{"formula": "AgZn2AlO4", "sg": "I-42m", "xc": "r2SCAN+D4", "enthalpy of formation [eV/atom]": -1.8}
{"formula": "Cd3Hg3Se2Te4", "sg": "Cm", "case": "+2.4% uniaxial strain along [010]", "xc": "CAM-B3LYP", "calculated lowest direct band-gap energy E_dir [eV]": 2.939}
{"formula": "GaO", "sg": "Imm2", "xc": "SG4", "lowest q = 0 optical phonon frequency ν_opt (minus sign if imaginary) [1/cm]": 136.1}
{"formula": "PdNb2S4Se2", "sg": "C2/m", "xc": "HSE06+D3(BJ)", "average DOS within approximately ±0.2 eV of the Fermi level [states/eV per atom]": 0.136}